Computed values

When CoPa2ZrS5 in Cmc21 is calculated with HSE06 hybrid DFT, the theoretical bandgap is 0.0 eV. We ran r²SCAN+rVV10 on Cs2BeI5 in Cm and found that its principal EFG component Vzz at the Cs site is 3.24 ×10²¹ V/m², its EFG asymmetry (Cs) is 0.71, its Cs quadrupolar coupling magnitude is 0.269 MHz, its highest ν_NQR(Cs) is 0.055 MHz, its principal EFG component Vzz at the Be site is 0.29 ×10²¹ V/m² and its EFG asymmetry (Be) is 0.39. We ran r2SCAN meta-GGA on PtPd₃Ba₄ in Pmm2 and found that its abs. cross section per particle volume (small sphere in water, 400–700 nm) is 17 μm²/μm³ and its abs. cross section per particle volume (small sphere in water, 700–1350 nm) is 6.7 μm²/μm³. When Pd₄BaGe₄ in I4/m is calculated with r2SCAN meta-GGA, the L* is 81, the CIE a* is 0.00, the b* value is 9 and the colour coordinate C* (CIELAB) is 9. We ran r2SCAN meta-GGA on BiIn₂Mg₃ in P4/mmm and found that its V/N is 24 A^3/atom. We ran r²SCAN+rVV10 shifted to the HSE06 gap on C₉H₆Cu₃O₉ in P2₁/m and found that its static index of refraction (electronic only) is 1.79, its electronic dielectric constant is 3.22, its real refractive index (589 nm) is 1.83, its double refraction at long wavelengths is 0.337, its birefringence value (Δn) at λ = 589 nm is 0.368 and its Vd is 27. When La3CoIn3Sn2 in P-62m is calculated with r2SCAN meta-GGA, the volume scaling exponent of the magnetic moment is 1.26 and the bulk modulus is 61.5 GPa. We ran r2SCAN meta-GGA on Cu6ZnSn in P-6m2 and found that its copper 3d occupation number per atom is 9.8, its EF-referenced center of mass of the occupied Cu 3d partial DOS is -3.32 eV, its zinc 3d occupation number per atom is 10, its EF-referenced center of mass of the occupied Zn 3d partial DOS is -7.61 eV, its tin 5s occupation number per atom is 1.5 and its EF-referenced center of mass of the occupied Sn 5s partial DOS is -8.52 eV. We ran HSE06 hybrid DFT on PdTl₂F₅ in P4/mmm and found that its largest absolute integrated magnetization in any Pd atomic sphere is 0.56 Bohr magnetons. When wurtzite magnesium telluride is calculated with r²SCAN+rVV10, the average atomic basin volume of magnesium from Bader analysis is 7.6 Å3 and the average atomic basin volume of tellurium from Bader analysis is 59.2 Å3. When Ni₂ZnO₄ in Cm is calculated with HSE06 hybrid DFT, the theoretical bandgap is 1.2 eV. When AgPd₃Ca₆ in P2₁/m is calculated with r2SCAN meta-GGA, the free-carrier plasma frequency is 2.26 eV, the rms electron group velocity at EF is 3.16 ×10⁵ m/s, the product of electrical resistivity ρ and carrier mean free path λ is 33.2 ×10⁻¹⁶ Ω m², the lowest plasma frequency ωp is 2.11 eV, the maximum plasma frequency is 2.42 eV and the ρλ along the most favorable axis is 30.8 ×10⁻¹⁶ Ω m². We ran r2SCAN meta-GGA on the 99Ru Mössbauer spectrum of Ru2HfIn in Fm-3m and found that its chemical isomer shift of Ru relative to ruthenium metal is -0.47 mm/s and its Ru quadrupole coupling constant is 0.00 mm/s. When MnSe₂O₈ in C2/m is calculated with r²SCAN+SOC, the magnetic anisotropy energy density is 0.13 MJ/m³ and the E_MAE is 0.12 meV per magnetic atom. When FeYF₆ in R3̄ is calculated with r²SCAN+U, the energy separation to the next valence band of the same spin is 0.00 eV. When Li4GaRh3O8 in R-3m is calculated with r2SCAN meta-GGA, the ΔEf is -1.6 eV per atom. When CoSr₂SbN in P4/mmm is calculated with r2SCAN meta-GGA, the mass per unit volume is 5.31 g/cc. We ran r²SCAN+U on Ca2CoWO6 in P21/c and found that its maximum sphere-projected spin moment is 2.62 Bohr magnetons and its energy change from the most favourable altermagnetic order to the most favourable competing order is -6.8 meV per magnetic atom. We ran r2SCAN meta-GGA on Pt₂MoV in P4/mmm and found that its interband imaginary permittivity ε″ at 0.5 eV is 35, its interband imaginary permittivity ε″ at 0.75 eV is 50, its interband imaginary permittivity ε″ at 1 eV is 41, its interband imaginary permittivity ε″ at 1.25 eV is 40, its interband imaginary permittivity ε″ at 1.5 eV is 43 and its interband imaginary permittivity ε″ at 2 eV is 40. When AgSc₂Si₂ in P4/mbm is calculated with r2SCAN meta-GGA, the abs. cross section per particle volume (small sphere in water, 400–700 nm) is 16 μm²/μm³ and the abs. cross section per particle volume (small sphere in water, 700–1350 nm) is 7.1 μm²/μm³. When ordered MgGa₀.₅Al₀.₅ in C2/m is calculated with r2SCAN meta-GGA, the V/N is 19 A^3/atom. When Ni₃Zr₂ in Fdd2 is calculated with r2SCAN meta-GGA, the average net Bader charge per Zr atom is 1.45 e and the average net Bader charge per Ni atom is -0.97 e. When Zn₅Ni₅Y₂ in Pmmm is calculated with r2SCAN meta-GGA, the ρλ product along the least favorable axis is 20.1 ×10⁻¹⁶ Ω m². When In₄AuCu₂ in R3̄m is calculated with r2SCAN meta-GGA, the average net Bader charge per Cu atom is -0.35 e, the average net Bader charge per Au atom is -0.84 e and the average net Bader charge per In atom is 0.39 e.